DFT results

Ba₂Ca₄Bi₃F₂ in I4/mmm by r²SCAN+rVV10 -> average volume per atom 29 Å^3/atom